According to PET-OMAD-S (machine-learned potential), Cu2BiSb (P-6m2) has a cell volume per atom of 19.8 Å³ per atom.

At the HSEsol level, ZnMgTl2H6 (Fm-3m) (+2.4% biaxial strain in the (110) plane) (remark: doubtful: the step to a band edge, which was taken from another method's bands, may not hold here) shows a theoretical electronic band gap of 1.37 eV.

At the DFT-r2SCAN level, Ta2O5 (Cmmm) (+0.5% biaxial strain in the (100) plane) shows a theoretical electronic band gap of 2.63 eV. Experiment gives unstrained Ta2O5 (phase not stated) a band gap of 3.9 eV.

According to DFT-r2SCAN, Zr6CN3 (R3) has an a-axis lattice constant of 5.675 Å, a cell length c of 15.83 Å, a mass density of 6.785 g/cm³, a mean nearest-neighbour distance of 2.274 Å, a min. Zr–1NN distance of 2.270 Å and a distance from Zr to its farthest first-shell neighbor of 2.329 Å.

According to PBEsol+D3(BJ), InBP2 (P-4m2) has a frequency of the lowest Γ-point optical mode (negative values denote imaginary frequencies) of 109.3 cm-1.

According to DFT (LDA), SnCdS2 (P4mm) (at 0.5 GPa) has a cell volume per atom of 21.8 Å³ per atom.

At the PBE0 level, defect chalcopyrite CdIn2Te4 (I-4) shows a theoretical direct gap Eg,dir of 2.152 eV. Measurements on CdIn2Te4 (I-4) find a smallest direct gap of 1.25 eV.

At the GW (G0W0 from PBE) level, cubic perovskite MgKF3 shows a theoretical direct gap Eg,dir of 11.35 eV.